| formula | symmetry | system | method | remark | result |
|---|---|---|---|---|---|
| Ga,Ta-codoped polar orthorhombic Hf$_{0.5}$Zr$_{0.5}$O$_{2}$ (Pca2₁) with 12.5% Ga and 12.5% Ta on the cation sites | - | stress-free, one quasi-random Hf12Zr12Ga4Ta4O64 cell, single domain, axis 1 the long one and 3 along the polarization as counted from fluorite | r²SCAN | not checked against measurements; the polar phase is strongly distorted | elastic modulus C11 181 GPa; elastic modulus C22 348 GPa; elastic modulus C33 354 GPa; elastic modulus C23 119 GPa; elastic modulus C13 40 GPa; elastic modulus C12 83 GPa |
| atomic Si(ads) on the Si/Ta-terminated (101) plane of CuAl$_{2}$-type Ta$_{2}$Si | - | ideal cut, lowest-energy termination | r²SCAN + transition-state theory with r²SCAN vibrations | this method missed its lab check on pure metals' adatoms; this ideal face wouldn't be stable in equilibrium; the path runs obliquely to this direction | log10 D$_{defect}$ (cm²/s) at 300 °C, ∥ [$\bar{1}$$\bar{1}$1] -21.3 |
| transition state of the gas-phase ligand exchange ScCp3 + Al(CH3)3 → Sc(CH3)Cp2 + Al(CH3)2Cp | - | singlet path, step 1 of 2 | ωB97X-D3(BJ) | - | imaginary frequency ν‡ (absolute value) 88 cm⁻¹; Hirshfeld charge of the first reactant fragment 0.09 e |
| Mn_1 on clean AlN(10$\bar{1}$0) | - | - | r²SCAN+rVV10 | - | minimum adatom–N distance in the ground-state adsorption geometry 2.04 Å; perpendicular height over the clean surface's highest atom, in the most favorable site 1.78 Å; q$_{Bader}$ at the most stable adsorption site 0.18 e; magnitude of the adatom's Hirshfeld magnetic moment (spin only) at the lowest-energy site 4.98 Bohr magnetons |
| hexagonal beryllium (Be) | P6$_{3}$/mmc | (11$\bar{2}$0) cleavage, cut between atomic planes 1.13 Å apart | r²SCAN | - | number of broken bonds per unit area 85.8 per nm²; constrained (uniaxial-strain) modulus M normal to the plane 325 GPa |
| cubic molybdenum (Mo) | Im$\bar{3}$m | C bound to a monovacancy | r²SCAN+rVV10 on rescaled r²SCAN geometries | not checked against measurements | base-10 logarithm of the number of vacancies per host atom needed to bind half of the carbon atoms at 100 °C -23.9; base-10 logarithm of the number of vacancies per host atom needed to bind half of the carbon atoms at 400 °C -13.4; base-10 logarithm of the number of vacancies per host atom needed to bind half of the carbon atoms at 800 °C -8.6 |
| an isolated pair of neutral Cl and Bi atoms | - | lowest electronic state found, relative to the separate atoms | scalar-relativistic MP2 | not checked against measurements | energy relative to the separated atoms at R = 0.9 Å 270.3 eV |
| pair of neutral Ti and V atoms in vacuum | - | lowest electronic state found, relative to the separate atoms | scalar-relativistic Hartree-Fock | not checked against measurements | energy relative to the separated atoms at R = 0.5 Å 973.8 eV; energy relative to the separated atoms at R = 0.6 Å 538.3 eV; energy relative to the separated atoms at R = 0.7 Å 292.2 eV; energy relative to the separated atoms at R = 0.8 Å 171.4 eV; energy relative to the separated atoms at R = 0.9 Å 106.0 eV; energy relative to the separated atoms at R = 1 Å 66.93 eV |
| amorphous In-Ga-Zn oxide (In:Ga:Zn = 3:1:1) | - | O atom (neighbours Zn at 1.97 Å (which has 4 O), In at 2.17 Å (6 O), In at 2.18 Å (6 O), In at 2.25 Å (6 O); 2.49 Å from the defect) with the most spin in its sphere at interstitial H (charge 0; as H on metal; nearest metals Zn at 1.7 Å, In at 1.9 Å, In at 3.4 Å, In at 3.5 Å and Zn at 3.6 Å) | r²SCAN | a learned potential made the glass; the structure isn't a minimum in HSE06; this form is never the stable one in HSE06 | A$_{iso}$(¹⁷O) -38.0 MHz; principal ¹⁷O hyperfine coupling constant of smallest magnitude 0.0 MHz; intermediate-magnitude ¹⁷O A-tensor principal component -1.0 MHz; principal value of A(¹⁷O) with the largest magnitude -113 MHz |
| GaAs:Se (F-43m, [Se] = 1.4×10²¹ cm⁻³, 6.25% of the As sublattice) | - | periodic array of neutral dopants, at the undoped r2SCAN lattice, no spin-orbit coupling | LAK on r²SCAN geometries | the same calculation in HSE06 missed its lab check | theoretical bandgap shift of the undoped host with the same number of added electrons and a uniform compensating background -0.011 eV |
| Mg substituting for Al paired with O substituting for N at the 180° domain wall on (21$\bar{3}$0) in wurtzite AlN | - | an IDB* with a kink every 2½ cells, whose step moves those kinks, charge 0, defect at (0.333, 0.667, 0) and (0.333, 0.667, -0.5) of the non-polar parent's cell, one defect per 82 Å² of wall | PBEsol on r²SCAN+rVV10 geometries | not checked against measurements | barrier to the wall stepping through the defect in the more favourable direction 0.463 eV; E$_{a}$ for the wall step through the defect, harder direction 0.744 eV; overall energy barrier for the domain wall to pass the defect, easier direction 1.132 eV; overall energy barrier for the domain wall to pass the defect, harder direction 1.507 eV; clean-wall barrier for an equal wall area 0.940 eV |
| gaseous PMe2(NiPr2) | - | - | PBE0-D3(BJ) | - | dipole moment 1.43 D; energy of the highest-lying occupied molecular orbital -6.06 eV; theoretical ΔE$_{HOMO}$-LUMO 5.85 eV; ZPE 711.2 kJ mol⁻¹; standard entropy S° at 298 K 479 J/(mol K); harmonic vibrational frequency of the most intense IR band 3122 cm⁻¹ |
| methylated amorphous SiO2 (a model of SiOCH), with 2.8 Si-CH3 and 1.4 OH per nm² | - | bis(ethylcyclopentadienyl)ruthenium adsorbed on a full inhibitor layer of pivalic acid (bound by tBuCOOH + OH* → C5H9O2* + H2O; 0.7 per nm²), 1.45 nm² cell | r²SCAN+rVV10 | one patch of a glass that a learned potential made; the slab may have a lower form | closest H···O contact, H of the molecule to O of the surface 2.49 Å; Δz of the precursor's Ru from the undisturbed layer's top heavy atom, positive above it 0.3 Å; Bader net charge of the adsorbate 0.01 e |
| amorphous In-Ga-Zn-O (In:Ga:Zn = 1:1:2) | - | Zn atom (bonded to 4 O; 3.90 Å from the defect) at an O vacancy (charge 0; the missing O was bonded to 1 Ga and 3 Zn; nearest metals Ga at 1.4 Å, Zn at 1.7 Å, Zn at 2.0 Å, Zn at 2.2 Å and In at 2.9 Å) | HSE06 on r²SCAN geometries | such values missed their lab check; a learned potential made the glass; the sign means little, as η is near 1 | ⁶⁷Zn quadrupolar coupling constant C_Q -21.4 MHz |
| m-ZrO$_{2}$ (001) slab in vacuum (P21/c, 6 cation layers) | - | with 1 × (O added as a peroxide) on each face per 27 Å² cell | r²SCAN+rVV10 | not checked against measurements | mean bond length of peroxide O bound to 2 cations (at the surface) 2.21 Å; mean Bader charge of peroxide O bound to 2 cations (at the surface) -0.68 e |
| hydrogen-covered Si(001) with a (2×1) reconstruction | - | reaction Ga(CH3)3(g) + H* → Ga(CH3)2* + CH4(g) (exchange with a surface group; the two bonds swap partners) at a surface Si atom, 2.36 nm² cell | r²SCAN+rVV10 | - | zero-point correction to the barrier height measured from the adsorbed reactants -0.01 eV; ΔZPE‡ relative to the separated reactants 0.01 eV; zero-point energy correction to the adsorption energy before reaction 0.02 eV; ZPE(separated products) − ZPE(separated reactants) 0.08 eV |
| gas-phase dissociation TiMeF → TiMe + F | - | - | PBE0-D3(BJ)//ωB97X-D3(BJ) | not checked against measurements | ΔE$_{diss}$(0 K) 6.23 eV |
| bare (111) facet of bixbyite-structured In$_{2}$O$_{3}$ | - | ligand transfer O* + SOCl2 → O-SOCl* + Cl*, which hands Cl to a top In atom (originally bonded to 5 O), 1.78 nm² cell | transition-state theory on RPBE//r²SCAN+rVV10 | not checked against measurements; the barrier may be largely the molecule's release from another site; the ligand ends on another atom | log10 of the rate of passing over the activation barrier in s⁻¹ per available site, gas reactant at 1 Torr, 150 °C -9.0; log10 of the rate of passing over the activation barrier in s⁻¹ per available site, gas reactant at 1 Torr, 250 °C -7.1; log10 of the rate of passing over the activation barrier in s⁻¹ per available site, gas reactant at 1 Torr, 350 °C -5.8 |
| the gas-phase dissociative ionization e⁻ + SnF2I → SnFI⁺ + F + 2 e⁻ | - | - | CCSD(T)//ωB97X-D3(BJ) | not checked against measurements | reaction threshold energy from thermochemistry at 0 K 12.15 eV |
| amorphous organosilicate dielectric (SiCOH) averaging 0.33 methyl groups per silicon atom (simulated as Si$_{30}$C$_{10}$O$_{55}$H$_{30}$) | - | one H2O molecule | PBE0-D3(BJ) on r²SCAN+rVV10 geometries | not checked against measurements; the glass is a bond-switching model; in some cells one of the path's saddles is unconfirmed, so the barrier may be too low, or a lower path may be missing | activation energy for permeation, from the gas phase to the top of the easiest path through the glass (median of 5 cells) 0.06 eV; median migration energy E$_{m}$ of 5 model cells (deepest site to the peak of the lowest-barrier path across the glass) 0.55 eV |
| Ir(CH$_{2}$CCH$_{2}$)(CO)$_{3}$* → Ir(CO)$_{3}$* + CH$_{2}$CCH$_{2}$* on Ir(211) | - | - | r²SCAN+rVV10//rev-vdW-DF2 | the same calculation in rev-vdW-DF2 missed its lab check | E$_{TS}$ − E$_{IS}$, with the adsorbed reactant as initial state 0.39 eV |
| clean Ru(0001) surface versus an a-HfO$_{2}$ surface with 6.7 OH groups per nm² | - | initial uptake of HfI4 after the inhibitor butanal (100 Pa; a layer with a one-molecule gap in each cell wherever it stays), precursor at 10 Pa | transition-state theory on r²SCAN+rVV10 (no better than guessing on published processes) | this method missed its lab check on sticking probabilities; first steps on ideal surfaces, not a film's selectivity; one patch of a glass that a learned potential made; this approach missed its lab check on selectivity; uptake on HfO2 is rough; uptake on Ru(0001) may be too high | log10 uptake rate on Ru(0001) minus log10 uptake rate on HfO$_{2}$ at 150 °C 0.0; log10 uptake rate on Ru(0001) minus log10 uptake rate on HfO$_{2}$ at 250 °C 0.0; log10 uptake rate on Ru(0001) minus log10 uptake rate on HfO$_{2}$ at 350 °C 0.0 |
| amorphous In-Ga-Zn-O (In:Ga:Zn = 1:1:4) | - | In atom (bonded to 5 O at 2.06 to 2.18 Å), defect-free, quenched sample 1 | r²SCAN | such values missed their lab check, which had only other elements; a learned potential made the glass | ¹¹⁵In NQCC (C_Q) 88 MHz; η$_{Q}$ 0.73 |
| the gas-phase dissociative ionization e⁻ + Nb(NtBu)Br3 → Nb(NtBu)Br2⁺ + Br + 2 e⁻ | - | - | ωB97M-V//ωB97X-D3(BJ) | not checked against measurements | reaction threshold energy from thermochemistry at 0 K 11.35 eV |
| the gas-phase dissociation InCl(OiPr) → InCl + OiPr | - | - | B2GP-PLYP-D3(BJ)//ωB97X-D3(BJ) | not checked against measurements | ΔE$_{diss}$(0 K) 1.15 eV |
| Al,Ta-codoped polar orthorhombic Hf$_{0.5}$Zr$_{0.5}$O$_{2}$ (Pca2₁) with 3.12% Al and 3.12% Ta on the cation sites | - | stress-free, one quasi-random Hf15Zr15AlTaO64 cell, uniform polarization reversal with oxygen crossing the cation planes, through Pbcm | r²SCAN+rVV10 | not checked against measurements | ferroelectric switching barrier 145.6 meV per formula unit; energy of the polarization-reversed state with respect to the starting state, for a fixed dopant arrangement -1.0 meV per formula unit; P$_{s}$ along c (ΔP/2) 70.5 μC cm⁻² |
| (0001) surface of β-Si$_{3}$N$_{4}$ bearing 6.0 NH$_{2}$ and 6.0 NH per square nanometer | - | band of the antisymmetric C-H stretch of CH3 bonded to N (2 modes per cell) at the reacting site after the step N-H* + SiMe3(NMe2) → N-SiMe2(NMe2)* + CH4, 1.5 nm² cell | r²SCAN+rVV10 | such values missed their lab check in r2SCAN+rVV10; the product may have lower forms | lowest harmonic normal-mode frequency within the band 3099 cm⁻¹; position of the band's highest-lying mode in the harmonic approximation 3107 cm⁻¹; harmonic wavenumber ν̃ probed by a surface-normal electric field 3107 cm⁻¹; IR frequency in the harmonic approximation, with the E-field along the surface 3102 cm⁻¹ |
| pair of neutral Mg and Xe atoms in vacuum | - | lowest electronic state found, head-on collision, by centre-of-mass energy | scalar-relativistic Hartree-Fock | not checked against measurements | minimum interatomic separation R$_{min}$ in a collision at 1000 eV 0.541 Å; minimum interatomic separation R$_{min}$ in a collision at 3000 eV 0.3612 Å |
| hydrogenated amorphous silicon carbonitride (SiCN:H) with 21% H (modelled as Si46N32C26H28) | - | one Cl2 molecule, at one cell's lowest site, centred 2.6 Å from the nearest atom of the undisturbed glass, closest contact Cl to H 2.38 Å | rev-vdW-DF2 on r²SCAN+rVV10 geometries | not checked against measurements; the glass is a bond-switching model; for the intact gas, which may also react with the glass | ΔE$_{sol}$ (free gas → dissolved state, negative if exothermic) -0.71 eV |
| surface reaction CH$_{3}$CH(CH$_{2}$)OH_ads → CH$_{3}$C(CH$_{2}$)OH_ads + H_ads on single-crystal Co(0001) | - | - | rev-vdW-DF2 | - | transition-state C–H bond length for the bond being broken 1.41 Å; magnitude of the TS imaginary frequency with the slab atoms held fixed 652 cm⁻¹; net Bader charge of the adsorbate at the transition state -0.39 e; zero-point energy correction to the forward activation energy -0.16 eV |
| 1,3-cyclohexadiene on Ru(10$\bar{1}$1) | - | 0.93 nm² cell, chd: 1,3-cyclohexadiene | rev-vdW-DF2 | - | work function of the adsorbate-covered surface at 2.2 per nm² 3.80 eV; average Bader charge per adsorbate at a coverage of 2.2 nm⁻² -0.45 e; work function of the adsorbate-covered surface at 3.2 per nm² 3.73 eV; average Bader charge per adsorbate at a coverage of 3.2 nm⁻² -0.50 e |
| CF + O⁻ channel of DEA to gaseous FCO | - | - | B2GP-PLYP-D3(BJ)//ωB97X-D3(BJ) | not checked against measurements | reaction threshold energy from thermochemistry at 0 K 5.48 eV |